Simulation summary

HSE run on intermetallic Ni6CuAl5 [C2/m], Ga_Ni center (next to 7 Al, 1 Cu and 6 Ni), 1 out of 12 (remark: doubtful) finished: ΔE_sub = 1.1 eV
r²SCAN run on Cd3SnSe4 [I-42m], Pb substituting for Sn, 1 in 4 finished: ΔE_sub = -0.7 eV
GGA-PBEsol run on Y3AlC (yttrium aluminum carbide) [Pm-3m], Zn_Al center, 1 out of 8 finished: ΔE_sub = 1.0 eV
GGA-PBEsol run on ordered Cd0.2Hg0.8Te [Cm], Al_Hg center (site 2 of 2), 1 out of 12 (remark: doubtful) finished: ΔE_sub = -0.1 eV
r²SCAN run on LiAgCl2 [I-42d], Se substituting for Cl, 1 in 16 finished: ΔE_sub = 2.3 eV
HSE run on Sr2Ta2O7 (strontium tantalum oxide) [Cmcm], Br_O center (site 4 of 5), 1 out of 28 (remark: doubtful: the cell isn't fully relaxed) finished: ΔE_sub = 4.5 eV
LDA run on 1T-PtSe2 [P-3m1], Na substituting for Pt, 1 in 18 (remark: doubtful: it includes the strain energy of another functional's geometry) finished: ΔE_sub = -0.1 eV
r²SCAN run on Sc3SiTe2 [C2/m], Se_Te center (site 2 of 3), 1 out of 12 finished: ΔE_sub = -0.8 eV
MACE-MPA-0 (machine-learned potential) run on Cu2CdSiS4 [Pmn2_1], As_Cu center, 1 out of 8 finished: ΔE_sub = 2.4 eV
MACE-MPA-0 (machine-learned potential) run on CaAl2O4 (calcium aluminum oxide) [P2_1/m], Hg_Al center (site 2 of 2), 1 out of 16 finished: ΔE_sub = 9.6 eV
r²SCAN run on Y6PAs5 [C2/m], Ba substituting for Y (site 1 of 2), 1 in 18 finished: ΔE_sub = 2.5 eV
r2SCAN+rVV10 run on Cs2AgNbS4 (cesium silver niobium sulfide) [P-1], Au_Ag center, 1 out of 4 (remark: doubtful: it includes the strain energy of another functional's geometry) finished: ΔE_sub = 0.4 eV
HSE run on Mg2ZnGa9 [P4/mmm], Sn substituting for Ga (site 3 of 4), 1 in 18 (remark: doubtful: it includes the strain energy of another functional's geometry) finished: ΔE_sub = 0.2 eV
r²SCAN run on TiSn4S2Se8 [P3m1], As_S center (site 2 of 2), 1 out of 6 (remark: doubtful: it includes the strain energy of another functional's geometry) finished: ΔE_sub = 1.9 eV
rev-vdW-DF2 run on intermetallic TiRhCuAl [F-43m], Ga_Al center, 1 out of 8 (remark: doubtful: it includes the strain energy of another functional's geometry) finished: ΔE_sub = 0.4 eV
HSE run on LaSbP2 [Cm], Ca substituting for La, 1 in 9 (remark: doubtful: it includes the strain energy of another functional's geometry) finished: ΔE_sub = 1.7 eV
r²SCAN run on RhAgF6 [R-3], Bi substituting for Ag, 1 in 4 finished: ΔE_sub = -4.8 eV
r2SCAN+D3(BJ)-ATM run on CdAl4As4Se [R3m], Te_As center (site 1 of 4), 1 out of 16 finished: ΔE_sub = 1.2 eV
r2SCAN+SOC run on Ca3Mg7Zn2 [R-3m], Au substituting for Zn, 1 in 8 (remark: doubtful: it includes the strain energy of another functional's geometry) finished: ΔE_sub = -1.2 eV
GGA-PBEsol run on ZrNi2Si2 (zirconium nickel silicide) [I4/mmm], Sn_Si center, 1 out of 10 finished: ΔE_sub = 2.0 eV
GGA-PBEsol run on intermetallic TiAuAl [F-43m], Sc_Ti center, 1 out of 8 finished: ΔE_sub = -0.3 eV
MACE-MPA-0 (machine-learned potential) run on intermetallic Nb3Mo5 [Im-3m], Zr_Nb center, 1 out of 12 finished: ΔE_sub = 0.4 eV
mBEEF run on Sr2Zn2P3 (strontium zinc phosphide) [P-1], Pb_P center (4-fold site), 1 out of 12 (remark: doubtful: it includes the strain energy of another functional's geometry) finished: ΔE_sub = 2.3 eV
PET-OMat-S+D3(BJ) (machine-learned potential) run on LaAuS2 (lanthanum gold sulfide) [C2/m], Sr_La center, 1 out of 9 finished: ΔE_sub = 1.2 eV